First-principles data

* SiO2/Si(001) (model 2), Si atom (bonded to 2 O at 1.62 Å, 1 N at 1.70 Å and 1 Si at 2.39 Å; bonded to the added N; 0.9 Å into the Si from the interface) at a regular Si-Si bond with added NH (charge 0; 1.4 Å into the Si from the interface) in a stack: PBEsol ΔSCF on HSE06 geometries (remark: atoms' shifts narrowly missed their lab check; one small model of the interface; the frozen core made Si's shifts 12% too large in test molecules) binding-energy shift of the Si 2p photoemission line from its mean position in the defect-free Si interior 1.87 eV, ΔE_init(Si 2p) relative to the mean binding energy inside the defect-free Si 0.84 eV, final-state contribution to the Si 2p core-level shift relative to the mean line inside defect-free Si 1.03 eV